Simulation summary

With PBEsol, we obtain for Al2SSe2 (Cc) (-0.5% uniaxial strain along [001]) an E(ε) − E(0) of 0.143 meV per atom and a uniaxial stress σ (positive in tension) of -0.334 GPa.

With vdW-DF-C09, we obtain for tetragonal Pb2CdNSb (P4/mmm) a DOS within ~0.2 eV of EF of 0.311 states/eV per atom.

Calculations on AlB2-type tantalum diboride with rSCAN (remark: doubtful: it includes the strain energy of another functional's geometry) yield a ΔHf of -0.69 eV atom⁻¹. Experimentally, it has a formation enthalpy of -50.2 kcal/mol, or -0.726 eV/atom.

With PET-OMat-S (machine-learned potential), we obtain for monoclinic intermetallic Sr2MgCd3 (Cm) (at the lattice parameters of Sr2MgAl3) a Hill shear modulus of 14.76 GPa, an E_VRH of 40.24 GPa, a Poisson's ratio (Hill) of 0.363, a vL (polycrystal) of 3.526 km s⁻¹, an aggregate shear-wave velocity VS of 1.634 km s⁻¹ and a Debye characteristic temperature from elastic data of 182.9 K.

With PET-OMat-S (machine-learned potential), we obtain for triclinic Zn3STe2 (P1) a ΔHf of -0.40 eV atom⁻¹.

With PET-MAD-S 1.6+D3(BJ) (machine-learned potential), we obtain for triclinic C14H16N2O6 (P-1) (at a pressure of 8 GPa) (remark: without LO-TO splitting) a highest optical phonon frequency at Γ of 3668 cm^-1.

Calculations on tetragonal intermetallic Sr2Au4AgSn3 (P-4m2) (-1% (001) biaxial strain) with r2SCAN yield an ε⊥ (normal to the (001) plane) of 1.242 %.

With r2SCAN, we obtain for tetragonal intermetallic FeCo2Pd (P4/mmm) a net magnetization of 1.73 μB per atom.

Calculations on tetragonal strontium zirconium antimonide SrZrSb (I4/mmm) (+1.2% (001) biaxial strain) with LDA yield a DOS within ~0.2 eV of EF of 0.906 states/eV per atom and a mean in-plane normal stress in the tension-positive convention of 1.323 GPa.

Calculations on trigonal thallium nickel aluminum fluoride TlNiAlF6 (P312) with r2SCAN yield a K0 of 49 GPa.

Calculations on monoclinic C4H10F4GeS2 (P21/c) (at a pressure of 3 GPa) with SevenNet-0+D3(BJ) (machine-learned potential) yield a min. optical phonon freq. at Γ (imag. as negative) of 44.79 cm^-1.

With PBEsol, we obtain for cubic intermetallic NpCo2 (Fd-3m) (remark: doubtful: the run may have ended in a false, metastable or unconverged electronic or spin state) a net magnetization of 0.00 μB per atom.

With PBEsol+DMFT, we obtain for monoclinic manganese ruthenium bromide MnRuBr6 (C2/m) (-2.4% (010) biaxial strain) a maximum dynamically screened moment of a d shell in the paramagnetic state of 4.775 μB and a largest instantaneous d-electron local moment of 4.797 μB.

With HSE06, we obtain for TiSn3S6Se2 (C2) (at 1.5 GPa) a calculated band gap Eg of 0.87 eV.

With MS1, we obtain for NaCl-type plutonium monoarsenide a net magnetization of 2.50 μB per atom. Experimentally, PuAs (Fm-3m) has a saturation moment per atom of 0.175 μB (NaCl type, extrapolated to 0 K).

Calculations on Cs2HI (P4/mbm) (+0.5% biaxial strain in the (001) plane) with r2SCAN (remark: without LO-TO splitting) yield a highest optical phonon frequency at Γ of 605 cm^-1.

Calculations on monoclinic barium vanadium oxide BaVO3 (P21/m) (at the lattice parameters of SrVO3) with MACE-MPA-0 (machine-learned potential) (remark: doubtful: it relaxed to a cell whose proportions differ from the given one's by over 8%) yield a K0 of 53 GPa.

Calculations on cubic iron germanide Fe13Ge3 (Pm-3m) (+1.5% (001) biaxial strain) with PBEsol yield a density ρ of 8.708 g/cm³, an avg. NN distance rNN of 2.434 angstrom, a shortest center-to-vertex distance in the Fe coordination polyhedron of 2.422 angstrom, a longest Fe–X distance (X = first-shell neighbor) of 2.468 angstrom and an ε⊥ (normal to the (001) plane) of -1.938 %.

Calculations on tetragonal intermetallic Ti5WMn4 (P4/mmm) (at a pressure of 16 GPa) with PBEsol yield a DOS within ~0.2 eV of EF of 1.015 states/eV per atom.

With LDA, we obtain for monoclinic niobium(IV) telluride a DOS within ~0.2 eV of EF of 0.448 states/eV per atom.

With AM05, we obtain for orthorhombic intermetallic Cr2Fe (Fmmm) a net magnetization of 0.59 μB per atom.

With LDA, we obtain for tetragonal Li2InBS4 (I-4) a calculated band gap Eg of 2.91 eV.

Calculations on Chevrel-phase Mo3Te4 with LDA (remark: doubtful: it includes the strain energy of another functional's geometry) yield a ΔHf of -0.18 eV atom⁻¹.

Calculations on orthorhombic intermetallic Ti2Co2Al (Immm) with PBEsol yield a DOS within ~0.2 eV of EF of 0.688 states/eV per atom, a Hill shear modulus of 60.12 GPa, an E_VRH of 161.3 GPa, a Poisson's ratio (Hill) of 0.342, a vL (polycrystal) of 6.474 km s⁻¹ and an aggregate shear-wave velocity VS of 3.175 km s⁻¹.